DFT results

underdense amorphous InGaZnO$_4$ of density 5.53 g/cm³, In atom (neighbours O at 2.11, 2.15, 2.18, 2.21, 2.21 and 2.24 Å; nearest metal Ga at 2.94 Å; 4.65 Å from the defect) at an O vacancy (charge +1; the missing O was bonded to 2 Ga and 3 Zn; nearest metals Ga at 1.6 Å, Zn at 2.3 Å, Zn at 2.4 Å, Ga at 2.4 Å and Zn at 2.4 Å)
functional: LAK on r²SCAN geometries
remark: a learned potential made the glass; this form is never the stable one in HSE06
net s spin on the atom (in its PAW sphere): 0.003 electrons
net p spin on the atom (in its PAW sphere): 0.001 electrons
net d spin on the atom (in its PAW sphere): 0.001 electrons

amorphous Si$_3$N$_4$ surface with 4.3 NH$_2$ nm⁻² and 4.3 NH nm⁻², reaction N-H* + Si(nPr)(OMe)3 → N-Si(nPr)(OMe)2* + MeOH (Si(nPr)(OMe)3 = trimethoxy(propyl)silane), A = 1.16 nm² per cell
functional: r²SCAN+rVV10
remark: one patch of a glass that a learned potential made; the slab has a lower form
H-O distance at the transition state (a bond that the reaction forms): 1.56 Å
Si-N distance at the transition state (a bond that the reaction forms): 1.83 Å
N-H distance at the transition state (a bond that the reaction breaks): 1.06 Å
Si-O distance at the transition state (a bond that the reaction breaks): 2.54 Å
lower bound on the transition state's imaginary frequency: 123 cm-1
zero-point correction to the transition-state energy (relative to the separated reactants): 0.04 eV

single Mo atom adsorbed on Mo(110) with 8.9 preadsorbed C atoms per nm², in-plane cell area 1.12 nm²
functional: optB88-vdW//rev-vdW-DF2
remark: the same calculation in rev-vdW-DF2 missed its lab check on clean surfaces; the surface itself rearranges; the layer rearranges into a lower form than its reference; may include a further rebuilding of the surface
formation energy (against Mo(s)): -0.09 eV
change in adsorption energy from the clean surface (positive if weaker): -1.11 eV

IrSi [Pnma], Ir$_{i}$
functional: r²SCAN
remark: the crystal distorts easily, so it may depend on the cell; may depend on the cell's size
relaxation volume (192-site supercell): 17.8 Å³
distance from the defect atom to the nearest Si atom: 2.30 Å
Bader charge of the Ir defect atom: -1.78 e

bare Co(0001), reaction MoF6 → MoF5* + F*, 0.84 nm² cell
functional: RPBE//r²SCAN+rVV10
remark: not checked against measurements; other bonds change too
reaction energy (from the separated reactants to the adsorbed products, with the surface annealed): 0.18 eV

I2* dissociation into 2 I* on the Si-terminated (112) surface of tetragonal WSi$_2$
functional: r²SCAN+rVV10//rev-vdW-DF2
remark: the same calculation in rev-vdW-DF2 missed its lab check; the saddle is mainly another motion than the bond's breaking
activation barrier from the adsorbed reactant: 0.05 eV
energy of the transition state relative to the gas-phase reactant: -1.33 eV

amorphous mixed oxide of indium, gallium and zinc in the atomic proportions 5:1:6, O atom (bonded to 2 In and 2 Zn; to 2 In and 1 Zn without the defect; 3.43 Å from the defect) at interstitial H (charge -1; as a hydroxyl; nearest metals Zn at 2.1 Å, In at 2.4 Å, Zn at 2.5 Å, Zn at 2.6 Å and Zn at 2.9 Å)
functional: HSE06 on r²SCAN geometries
remark: such values missed their lab check; a learned potential made the glass; the structure isn't a minimum in HSE06; it may ionize in a larger cell; metals trap two of the electrons, and in HSE06 such forms are almost never as stable as charge +1; includes a lasting rearrangement of the glass
quadrupole coupling C_Q of ¹⁷O: -1.83 MHz

process H$_2$O + InCl$_2$(AsH$_2$)(H$_2$O) → AsH$_3$ + InCl$_2$(OH)(H$_2$O) in the aqueous phase, non-ionized species at 1 mol·L⁻¹ in pure water, solvent not modeled explicitly
functional: DLPNO-CCSD(T)/CBS//B3LYP-D4 plus ωB97M-V/SMD solvation
remark: checked against only a few measurements
Gibbs energy of reaction at 25 °C: 49.0 kJ/mol